Simulation summary

Within AMSET without the carriers' screening of phonons (r2SCAN's bands fitted to HSE06's, with spin-orbit coupling), Ag1 Ga1 Mg2 Se4 (I-42m) is found to have a Fröhlich scattering fraction for holes in the impurity-free crystal at 900 K of 94 %, a thermoelectric power factor (PF) anisotropy ratio, best/worst axis, with hole doping optimized for the best axis (AMSET, T = 900 K) of 1.7, a (S²σ)_max for hole doping along the highest-PF axis (AMSET, T = 900 K) of 6.3 μW/(cm K²), a p-type conductivity at p = 10¹⁹ cm⁻³ and 900 K (AMSET) of 2 S/cm and an AMSET carrier mobility at a p-type doping level of 10¹⁹ cm⁻³ and T = 900 K of 1 cm²/(V s).